| formula | symmetry | theory | electron count per formula unit in the interstitial region |
|---|---|---|---|
| Ca5La | P4/mmm | r2SCAN | 0.02 |
| Sc5Ga2Sb | I4/mcm | r2SCAN | 0.24 |
| Ba6Rh2Cu | C2/m | r2SCAN+rVV10 | 0.02 |
| Y12Cu6Bi | Im-3 | r2SCAN | 0.91 |
| Sr6GeN2 | C2/m | r2SCAN+rVV10 | 0.42 |
| Sc2N | P63mc | r2SCAN | 0.34 |
| La3Pt6Zn2 | Im-3m | r2SCAN | 0.07 |
| Ba5Ge2 | C2/c | r2SCAN | 0.32 |